DFT results

r2SCAN predicts that Nb2PRh10Se (space group P4/mmm) (no spin) has a density of 10.70 g/cm³, a cohesive energy of 5.80 eV/atom and a states at Fermi level of 0.662 per eV per atom.
r2SCAN gives Bi15CuMoO56Ti15 (space group C2) a magnetic moment of 0.00 μB per atom.
r2SCAN predicts that O5PbSi2 (space group P21/c) has a formation energy of -2.59 eV per atom.
r²SCAN0 gives NbO(AsO4) (space group P4/n) a volume of 12.4 Å³ per atom.
r²SCAN+U predicts that O24PtTi11 (space group Pmm2) has a formation energy of -3.06 eV per atom.
G0W0@r²SCAN predicts that aragonite calcium carbonate (start: r²SCAN) has a least direct gap by G0W0 from r2SCAN of 8.01 eV and an excess of the least direct gap over the band gap by G0W0 from r2SCAN of 0.00 eV.
HSE06, as a correction to r²SCAN predicts that a (010)-oriented fergusonite-type neodymium tantalate surface (against: SiC) (remark: 4f levels left out) has an ionisation energy by HSE06 of 8.17 eV and an electron affinity by HSE06 of 2.51 eV.
r2SCAN gives AsCo4Fe2Si (space group P4/mmm) a magnetic moment of 1.60 μB per atom.
r²SCAN+rVV10 predicts that VS (vanadium monosulfide) (space group Pmmn) has a density of 4.39 g/cm³, an energy above competing phases of 112 meV/atom and a cohesive energy of 5.23 eV/atom. Experimentally, VS (hexagonal, P63/mmc) has a density of 4.89 g/cm³ (theoretical density).
HSE06 gives AgCaHgO4Sc (space group P2/m) a calculated least direct gap of 3.16 eV and a calculated band gap with spin-orbit coupling of 3.03 eV.
r2SCAN gives Al17Ba7CuSe32 (space group P1) a calculated band gap of 2.22 eV.
r2SCAN predicts that F13H15O19Zn16 (space group P1) has a shear modulus of 39 GPa and a Young's modulus of 105 GPa.